Q: What does r²SCAN+rVV10 give for SnP2O6F2 (P-3) (at 300 K)?
A: The lattice thermal conductivity κL in the a direction is 6.5 W/(m·K), the lattice thermal conductivity along [010] is 6.5 W/(m·K) and the κL along c is 1.2 W/(m·K).

Q: What does r²SCAN with spin–orbit coupling give for holes in RbBrO3 (R3m)?
A: The Seebeck coefficient at 600 K and a carrier concentration of 1e+18 cm⁻³ is 732 μV/K, the Seebeck coefficient at 600 K and a carrier concentration of 1e+19 cm⁻³ is 534 μV/K, the Seebeck coefficient at 600 K and a carrier concentration of 1e+20 cm⁻³ is 338 μV/K and the Seebeck coefficient at 600 K and a carrier concentration of 1e+21 cm⁻³ is 165 μV/K.

Q: What does r2SCAN give for Ba2GeO4 (P21/c)?
A: The maximum phonon frequency is 798 cm⁻¹, the frequency of the uppermost LO branch as q → 0 is 798 cm⁻¹, the phonon band centre is 287 cm⁻¹, the equivalent Debye temperature for the first phonon frequency moment is 551 K, the largest gap in the phonon spectrum is 250 cm⁻¹ and the zero-point energy is 53.5 meV/atom.

Q: What does r2SCAN give for Ti5Ga2N3 (R-3m)?
A: The resistivity ρ at 300 K is 57.0 uOhm cm.

Q: What does r²SCAN+U give for NbVO4 (P2/c)?
A: The O a-axis RMS displacement at 298 K is 0.074 Å, the O rms displacement from equilibrium along b, ⟨u_b²⟩^(1/2), at 298 K is 0.073 Å and the O c-axis RMS displacement at 298 K is 0.071 Å.

Q: What does r2SCAN give for wurtzite-derived Mg2SbN3 (Cmc21) (remark: signs depend on the cell's orientation)?
A: The Pockels coefficient r33 is 1.96 pm/V, the Pockels coefficient r23 is -0.37 pm/V, the Pockels coefficient r42 is -0.32 pm/V, the Pockels coefficient r51 is 0.20 pm/V and the Pockels coefficient r13 is 0.20 pm/V.

Q: What does r2SCAN give for Al2CaSe2S2 (Cccm)?
A: The maximum phonon frequency is 498 cm⁻¹, the phonon band centre is 221 cm⁻¹, the equivalent Debye temperature for the first phonon frequency moment is 425 K, the largest gap in the phonon spectrum is 42 cm⁻¹, the zero-point energy is 41.2 meV/atom and the cV(298 K) is 0.491 kJ/(kg K).

Task: estimate the r²SCAN+rVV10 result for Ga2CaBa2P4 (C2/m) (at 300 K).
Answer: cubic-to-harmonic force ratio in percent at classical thermal displacements 20, percentage contribution of four-phonon processes to the scattering of heat-carrying phonons 6 and coherence contribution to lattice thermal conductivity in percent 4

Task: estimate the r²SCAN with spin–orbit coupling result for hole transport in GaZnAgS3 (Cm).
Answer: (S²σ/τ)_max at room temperature 13 ×10¹⁰ W/(m K² s), (S²σ/τ)_max at T = 600 K 25 ×10¹⁰ W/(m K² s) and (S²σ/τ)_max at T = 900 K 33 ×10¹⁰ W/(m K² s)

Task: estimate the r²SCAN+rVV10 result for TaK3S4 (Pnma).
Answer: average self-force constant of K 29 N/m, average self-force constant of Ta 465 N/m and average self-force constant of S 130 N/m

Task: estimate the r2SCAN result for Al5Ge (Cmmm).
Answer: Drude plasma energy 10.9 eV, RMS Fermi speed 1.41 ×10⁶ m/s, total density of states at EF (spin up + spin down) 0.37 per eV per atom, electron–phonon coupling constant λ 0.70, transport electron-phonon coupling constant 0.63 and phonon energy at 50% of the integrated transport EPC strength λtr 15 meV

Task: estimate the r2SCAN result for ordered Hf0.5Zr0.5O2 (I41md).
Answer: average self-force constant of Hf 340 N/m, average self-force constant of Zr 323 N/m and average self-force constant of O 204 N/m

Q: What does r2SCAN give for CaMgAu5 (I-4m2)?
A: The ωp (E ∥ a) is 5.3 eV and the c-axis plasma frequency is 5.0 eV.

Q: What does r²SCAN+U and HSE06 give for MoWGaO6 (Pc)?
A: The strongest IR peak position is 379 cm⁻¹, the integrated intensity of the strongest infrared absorption band is 1533 km/mol, the ΣI_IR is 12180 km/mol and the maximum polar-mode LO frequency ωLO is 821 cm⁻¹.

Q: What does r²SCAN+U give for CrCoLa2O6 (R-3) (at 600 K)?
A: The phonon frequency at which cumulative κ_lat reaches 50% of the total is 88 cm⁻¹ and the phonon frequency at which cumulative κ_lat reaches 90% of the total is 372 cm⁻¹.

Q: What does r2SCAN give for MnSrN2 (P21/c) (at 300 K)?
A: The single-grain lattice thermal conductivity κl (a axis, 100 nm grain) is 2.1 W/(m·K), the single-grain lattice thermal conductivity κl (b axis, 100 nm grain) is 2.0 W/(m·K) and the single-grain lattice thermal conductivity κl (c axis, 100 nm grain) is 2.0 W/(m·K).

Task: estimate the r²SCAN with spin–orbit coupling result for holes in GeSiO4 (I-4) (remark: The holes are so heavy that they may hop rather than move in bands, which the calculation assumes).
Answer: Seebeck coefficient at 600 K and a carrier concentration of 1e+18 cm⁻³ 924 μV/K, Seebeck coefficient at 600 K and a carrier concentration of 1e+19 cm⁻³ 726 μV/K, Seebeck coefficient at 600 K and a carrier concentration of 1e+20 cm⁻³ 528 μV/K and Seebeck coefficient at 600 K and a carrier concentration of 1e+21 cm⁻³ 329 μV/K

Task: estimate the r²SCAN with spin–orbit coupling result for ordered ZnSe0.8S0.2 (R3m).
Answer: undoped electrical conductivity over relaxation time at 900 K 6.2e-05 ×10¹⁸ per Ω m s

Task: estimate the r2SCAN result for YMgGaS4 (Imma) (at 300 K).
Answer: lattice thermal conductivity κL in the a direction 6.0 W/(m·K), lattice thermal conductivity along [010] 6.4 W/(m·K) and κL along c 5.3 W/(m·K)

Q: What does r²SCAN+rVV10 give for TlTbTe2 (R-3m)?
A: The maximum phonon frequency is 161 cm⁻¹, the frequency of the uppermost LO branch as q → 0 is 161 cm⁻¹, the phonon band centre is 82 cm⁻¹, the equivalent Debye temperature for the first phonon frequency moment is 157 K, the largest gap in the phonon spectrum is 0 cm⁻¹ and the zero-point energy is 15.2 meV/atom.

Task: estimate the r2SCAN result for tetragonal SiS2 (at 300 K).
Answer: lattice thermal conductivity κL in the a direction 14 W/(m·K), lattice thermal conductivity along [010] 14 W/(m·K) and κL along c 17 W/(m·K)

Task: estimate the r²SCAN and r²SCAN+rVV10 result for Pb4SeBr6 (Imm2).
Answer: index of refraction for a-polarized light 2.550, refractive index for polarisation parallel to the b-axis 2.453 and refractive index for light polarized along the c axis 2.438

Task: estimate the r2SCAN result for B-Ta2O5.
Answer: temperature coefficient of the conduction band edge at room temperature (fixed lattice) -0.13 meV/K, zero-point renormalization of the conduction band minimum at fixed lattice parameters -247 meV and fixed-lattice ΔE_CBM(300 K) -267 meV

Task: estimate the r²SCAN with spin–orbit coupling result for holes in BaScS2F (P4/mmm).
Answer: Seebeck coefficient at 600 K and a carrier concentration of 1e+18 cm⁻³ 562 μV/K, Seebeck coefficient at 600 K and a carrier concentration of 1e+19 cm⁻³ 366 μV/K, Seebeck coefficient at 600 K and a carrier concentration of 1e+20 cm⁻³ 186 μV/K and Seebeck coefficient at 600 K and a carrier concentration of 1e+21 cm⁻³ 89 μV/K

Q: What does r²SCAN with spin–orbit coupling give for electrons in Cs2NaSmCl6 (Fm-3m)?
A: The Seebeck coefficient at 600 K and a carrier concentration of 1e+18 cm⁻³ is -731 μV/K, the Seebeck coefficient at 600 K and a carrier concentration of 1e+19 cm⁻³ is -533 μV/K, the Seebeck coefficient at 600 K and a carrier concentration of 1e+20 cm⁻³ is -337 μV/K and the Seebeck coefficient at 600 K and a carrier concentration of 1e+21 cm⁻³ is -156 μV/K.

Q: What does r²SCAN with spin–orbit coupling give for hole transport in MgPbF6 (R-3) (remark: The holes are so heavy that they may hop rather than move in bands, which the calculation assumes)?
A: The (S²σ/τ)_max at room temperature is 18 ×10¹⁰ W/(m K² s), the (S²σ/τ)_max at T = 600 K is 14 ×10¹⁰ W/(m K² s) and the (S²σ/τ)_max at T = 900 K is 13 ×10¹⁰ W/(m K² s).

Task: estimate the r²SCAN+rVV10 result for Ca2TeSe (R-3m).
Answer: maximum phonon frequency 246 cm⁻¹, frequency of the uppermost LO branch as q → 0 246 cm⁻¹, phonon band centre 139 cm⁻¹, equivalent Debye temperature for the first phonon frequency moment 267 K, largest gap in the phonon spectrum 7 cm⁻¹ and zero-point energy 25.9 meV/atom

Q: What does HSE06 give for AgHoTe2 (P-421m)?
A: The equilibrium electron-hole pair density of the undoped crystal at 900 K is 9e+15 cm⁻³.

Task: estimate the r2SCAN result for HfZr3O8 (I-42m) (remark: signs depend on the cell's orientation).
Answer: NLO coefficient d14 -0.53 pm/V

Task: estimate the HSE06 with spin–orbit coupling result for mobile electrons in SnTiY2O7 (Imma).
Answer: Seebeck coefficient at 600 K and a carrier concentration of 1e+18 cm⁻³ -678 μV/K, Seebeck coefficient at 600 K and a carrier concentration of 1e+19 cm⁻³ -480 μV/K, Seebeck coefficient at 600 K and a carrier concentration of 1e+20 cm⁻³ -288 μV/K and Seebeck coefficient at 600 K and a carrier concentration of 1e+21 cm⁻³ -133 μV/K

Task: estimate the r2SCAN result for Ga2In6PtO8 (Fm-3m) (at 600 K).
Answer: phonon frequency at which cumulative κ_lat reaches 50% of the total 52 cm⁻¹ and phonon frequency at which cumulative κ_lat reaches 90% of the total 101 cm⁻¹

Q: What does r2SCAN give for PrInO3 (Pnma)?
A: The Pr a-axis RMS displacement at 298 K is 0.068 Å, the Pr rms displacement from equilibrium along b, ⟨u_b²⟩^(1/2), at 298 K is 0.078 Å, the Pr c-axis RMS displacement at 298 K is 0.074 Å, the In a-axis RMS displacement at 298 K is 0.062 Å, the In rms displacement from equilibrium along b, ⟨u_b²⟩^(1/2), at 298 K is 0.064 Å and the In c-axis RMS displacement at 298 K is 0.064 Å.